DFT results

r²SCAN run on CaRu4P12 (space group Im-3, cubic) finished: shear modulus of elasticity = 96.9 GPa, E = 244 GPa, Poisson coefficient = 0.26, ρ_calc = 5.18 g/cm³, K = 168 GPa, A_U = 0.07
r²SCAN run on Ru2MnAl (space group P4/mmm) finished: E_form = -0.45 eV/atom